Simulation summary

B2 CsAu, compare: structure; RPBE against the same structure relaxed again; E − E_ref (RPBE, ref: lower-energy structure in the trial report): 8 meV/atom